DFT-PBEsol gives an As-on-S substitution in a sheet of GaSBr (x_As = 8.33%) a thickness between the outermost atoms of 5.812 angstrom, an average nearest-neighbor distance at the 4-coordinate dopant site of 2.536 angstrom and a per-atom area change ΔA/A0 of -0.654 %. DFT-PBE gives a neutral C monovacancy (3-fold site) in TaSi3C2Ge2 in Pm (vs. pure elements, 32 atoms/cell) a formation energy of 1.8 eV. DFT (LDA) predicts that the (100) surface of Co2C in Pnnm (8.6 Å film) has a work function of 5.0 eV. PBE+D3 gives an isolated sheet of ordered SnS1.5Se0.5 in Pm (layer number N = 1) (remark: doubtful) an E_vac − E_CBM of 5.3 eV. DFT-PBEsol gives a (110)-oriented surface of HfSiO4 in I4_1/amd (11.6 Å thick film) a surface energy σ of 1.4 J m⁻². SevenNet-l3i5 (machine-learned potential) predicts that the (11-20) surface of WC-type MoN in P-6m2 (8.5 Å film) has a surface energy σ of 1.6 J m⁻². DFT (LDA) predicts that a neutral Se monovacancy (site 3 of 3) in ordered W0.5Mo0.5S0.5Se1.5 in Pmn2_1 (vs. pure elements, 24 atoms/cell) (remark: doubtful: it includes the strain energy of another functional's geometry) has a formation energy of 3.5 eV. DFT-PBE gives Pd3PtGeSi3 in Pm (remark: doubtful: it includes the strain energy of another functional's geometry) a ΔE_mix vs. Pm Pt4GeSi3 and Pm Pd4GeSi3 of -7.736 meV atom⁻¹.